Computed values

baddeleyite-type HfO2, Li–N defect pair (Li_i–N_O), +1 charge state, spin-1/2, at the O site with 3 Hf neighbors at an average distance of 2.08 Å, near-C1 symmetry by HSE06 (remark: this charge is never the stable one) → total hafnium spin population 0.00 electrons, total lithium spin population 0.00 electrons, total nitrogen spin population 0.84 electrons, total oxygen spin population 0.15 electrons
vacancy-compensated Al-doped ZrO2 (monoclinic, P21/c) with 12.5% Al on cation sites and 3.12% vacancies on O sites, epitaxially strained to the (001) plane of the polar phase at -2% biaxial strain, in its own lowest-energy orientation, single Zr28Al4O62 SQS by r2SCAN (remark: not checked against measurements) → shortest cell edge in the pseudocubic setting 4.936 Å, length of the middle pseudocubic axis 5.162 Å, long-axis lattice parameter of the pseudocubic cell 5.327 Å
hydroxylated (0001) surface of α-Al2O3 with a bridging OH density of 15.3 nm⁻², O atom (in C4H10AlO3; bonded to 2 O) of the adsorbed product of the step O-AlEt2* + O3 → O-AlEt(CH2CH2-OOOH)* (earlier: AlEt3 monomer binds at O-H and loses Et as C2H6), θ = 0.73 nm⁻² by r2SCAN on r2SCAN+rVV10 geometries (remark: the product may have lower forms) → Bader charge on O in the ground state -0.05 e
a-In2O3, reaction In-O + HCl → In-Cl + H-O of one molecule with one In-O bond, mean of representative bonds, n = 2 by r2SCAN on r2SCAN+rVV10 geometries (remark: the same calculation in r2SCAN+rVV10 missed its lab check on reaction energies; a learned potential made the glass; the search is unsure in glasses with a metal; at some sites it includes a lasting rearrangement of the glass) → ΔEr with respect to the isolated gas molecule and the empty glass host (exothermic if < 0) 1.53 eV
pre-reactive complex for gas-phase ligand exchange between CuI and BCl3 to form CuCl and BCl2I, S = 0 by PW6B95-D3(BJ)//ωB97X-D3(BJ) (remark: not checked against measurements) → enthalpy relative to the separated reactants at 298 K -63.1 kJ/mol
amorphous In-Ga-Zn-O (In:Ga:Zn = 3:2:1), Ga atom (bonded to 4 O; 3.89 Å from the defect) at interstitial H (charge -1; as H on metal; nearest metals In at 1.8 Å, In at 2.2 Å, Ga at 3.0 Å, Zn at 3.6 Å and In at 3.7 Å) by r2SCAN (remark: such values missed their lab check; a learned potential made the glass; usually not the lowest form at this charge; includes a lasting rearrangement of the glass) → ⁷¹Ga C_Q 23.4 MHz, ηQ 0.36
rutile SnO2, Al–Al defect pair (Al_Sn–Al_Sn), charge 0, spin 1, about C1 symmetry, nucleus: Sn with 6 O at 2.02 to 2.26 Å, 4.86 Å from the atom with the most spin by HSE06 (remark: the isotropic part lacks core polarization) → tin-119 hyperfine tensor eigenvalue with the smallest absolute value 46.9 MHz, A(¹¹⁹Sn) principal value (middle in magnitude) 49.2 MHz, largest-magnitude ¹¹⁹Sn A-tensor principal component 55.8 MHz
amorphous In-Ga-Zn-O (In:Ga:Zn = 5:1:3), Zn atom (neighbours O at 1.99, 2.07, 2.21 and 2.22 Å; H at 1.67 Å; nearest metal Zn at 3.06 Å; 1.67 Å from the defect) at an O vacancy holding one H (charge -1; as H on metal; the missing O was bonded to 2 In, 1 Ga and 1 Zn; nearest metals Ga at 1.8 Å, In at 2.1 Å, In at 2.2 Å, Zn at 2.2 Å and In at 3.5 Å) by r2SCAN (remark: not checked against measurements; a learned potential made the glass; it may ionize in a larger cell; metals trap two of the electrons, and in HSE06 such forms are almost never as stable as charge +1; without the cell's charged background, about 0.2 eV higher per unit of positive charge; with the core hole its sign may differ) → initial-state Zn 1s core-level shift (CLS) from the mean Zn binding energy in the defect-free film -0.02 eV, Zn 1s binding energy shift in the initial-state approximation, relative to the same atom without the defect -0.06 eV
amorphous In-Ga-Zn-O (In:Ga:Zn = 10:1:1), O atom (bonded to 3 In and 1 Ga at 1.85 to 2.31 Å), defect-free quenched configuration #5 by r2SCAN with semicore states (remark: such values missed their lab check; a learned potential made the glass) → oxygen-17 quadrupolar coupling C_Q -2.84 MHz
gas-phase dissociative electron attachment e⁻ + Ti(NMe2)3(O2CH) → Ti(NMe2)3 + O2CH⁻ by r2SCAN-D4//ωB97X-D3(BJ) (remark: not checked against measurements) → minimum energy thermochemically required for the reaction at 0 K 1.70 eV
nitrided SiO2 on the 4H-SiC{0001} faces, C atom (bonded to 1 H at 1.09 Å, 1 C at 1.70 Å and 2 Si at 1.85 Å; 4.1 Å from the defect's centre; 0.1 Å into the amorphous SiO2 from the interface at the Si face (0001) of 4H-SiC) at an O vacancy with added 2 H (charge +2; 1.3 Å into the amorphous SiO2 from the interface at the Si face (0001) of 4H-SiC) in a stack by r2SCAN ΔSCF on HSE06 geometries (remark: atoms' shifts narrowly missed their lab check; one small model of the interface) → C 1s BE shift vs. the same atom without the defect 2.24 eV
zincblende Ge0.5Si0.5, interstitial Pt atom, ordered cell, neutral defect density 1e20 cm⁻³ by r2SCAN + T-matrix and Boltzmann transport (remark: this method missed its lab check; may not be converged in the phonon mesh; the real, disordered material conducts heat much less well; rough, as an atom is too loosely held to be harmonic) → relative reduction in κph (300 K) 78 %, 1/κ_defective − 1/κ_pristine at 300 K 28 m K/kW
adsorbed WO2Cl2 on tetragonal WSi2(112) (Si termination, Si precoverage 14.5 nm⁻²), simulation cell of 1.24 nm² in the surface plane by rev-vdW-DF2 (remark: this method missed its lab check on clean surfaces; the surface itself rearranges; it may split as it lands; the search may have missed a lower arrangement of the layer) → weakening of adsorption relative to the clean surface (positive if weaker) 0.72 eV
TiN(111) with a full monolayer of NH in the next-layer N positions, reaction N-H* + TiF4 → N-TiF3* + HF (first ligand exchange), 0.93 nm² slab cell by rev-vdW-DF2//r2SCAN+rVV10 (remark: r2SCAN+rVV10 missed its lab check on barriers; a higher saddle may lie on the way; the saddle covers only a later part of the step) → barrier height with respect to the start of the path 0.60 eV, transition-state energy relative to the separated reactants -0.40 eV, energetic span δE, max(Ej − Ei) with state j after state i, desorption included 0.77 eV
amorphous gallium-zinc oxide (1:5 Ga:Zn), O atom (bonded to 4 Zn; 3.19 Å from the defect) at interstitial H (charge +1; as a hydroxyl; nearest metals Zn at 2.3 Å, Zn at 2.3 Å, Zn at 2.5 Å, Zn at 2.6 Å and Zn at 2.6 Å) by r2SCAN (remark: such values missed their lab check; a learned potential made the glass) → oxygen-17 quadrupolar coupling C_Q 2.85 MHz, ηQ 0.71
splitting of CHCHCCC* into C2H2* + CCC* on the mixed cobalt/silicon-terminated CoSi2(110) surface by RPBE//rev-vdW-DF2 (remark: a much lower path may exist) → ETS − EIS, with the adsorbed reactant as initial state 2.01 eV
an SnS-type monolayer of PbGeS2 (Ge and S above, Pb and S below), uniform polarization reversal at fixed lattice, s is the path length over all atoms by r2SCAN+rVV10 (remark: not checked against measurements) → ΔE at s = 0.13 Å relative to the starting configuration 21.4 meV per 4-atom cell, ΔE at s = 0.25 Å relative to the starting configuration 63.6 meV per 4-atom cell, ΔE at s = 0.37 Å relative to the starting configuration 120.3 meV per 4-atom cell, ΔE at s = 0.51 Å relative to the starting configuration 182.7 meV per 4-atom cell, ΔE at s = 0.65 Å relative to the starting configuration 209.0 meV per 4-atom cell, ΔE at s = 0.81 Å relative to the starting configuration 170.7 meV per 4-atom cell
WCl5 on clean β-Ga2O3(010), undissociated, 0.73 molecules/nm² by r2SCAN+rVV10 (remark: the surface is metastable, as it has a lower form; at best metastable, as a reacted form is lower in r2SCAN+rVV10; a bond of the surface opens) → shortest Cl_ads–Ga_surf bond distance 2.21 Å, shortest W_ads–O_surf bond distance 1.82 Å, largest Δd(W-Cl) on adsorption 0.341 Å
CHCCC(ads) on RuAl(110) with Al/Ru termination by rev-vdW-DF2 → net adsorbate charge (Bader partitioning of the electron density) -1.86 e, work function change upon adsorption at one adsorbate per 1.01 nm² -0.04 eV, wavenumber of the stiffest harmonic adsorbate mode 2915 1/cm
the aqueous cleavage of the Si-O bond of Si(OH)3-OH by water, 4 further explicit waters, in pure water, associative path by ωB97M-V/C-PCM//B3LYP-D4 (remark: this method missed its lab check) → Gibbs free energy of association of the separated reactants into the reactant complex at 25 °C 12.9 kJ/mol, ΔG of the first intermediate (adduct) vs. separated reactants at 25 °C 95.8 kJ/mol, Gibbs energy ΔG of the 2nd intermediate (addition complex) relative to the infinitely separated reactants at 25 °C 60.9 kJ/mol, G_rel of the 3rd TS (Si-O bond-breaking step, T = 25 °C, zero at isolated reactants) 65.2 kJ/mol, G_rel of the product complex (25 °C, reference: infinitely separated reactants) 12.0 kJ/mol
complex of added H and an O dangling bond (two Hf nearest neighbors) in the vicinity of the a-HfO2/single-layer WS2 interface, depth in a-HfO2 = 1.4 Å, relative to interface 2 by HSE06+D3(BJ) (remark: one site in one model; shallow levels aren't counted; a lower structure may be missing) → thermodynamically stable charge state over the entire 1L-WS2 band gap 0.00 e
ReF6···(CH3)3CNH2 reactant complex on the gas-phase protonolysis pathway to Re((CH3)3CNH)F5 + HF, total electron spin 1/2 by ωB97X-D3(BJ) → S − ΣS(free reactants) at 298 K, 1 bar -190.9 J/(mol K), net Hirshfeld charge on the first reactant moiety -0.33 e, net spin population on the first reactant fragment 0.99
Al2MgO4 spinel, Sn at the Al position by HSE06 (remark: this method missed its lab check) → highest stable charge state 1 e
interstitial hydrogen near the interface between amorphous La2O3 and the underlying amorphous HfO2, 5.3 Å into amorphous La2O3 from interface 2, bonded to 1 La + 1 O at charge +1 and to 3 La at charge -1, EF at the VBM of amorphous La2O3, vs H2 molecules by HSE06 (remark: one site in one model; includes a wider rearrangement of the stack; the H stays a proton, with its electrons on the stack's own atoms; not checked against measurements) → formation energy of the 0 charge state 0.87 eV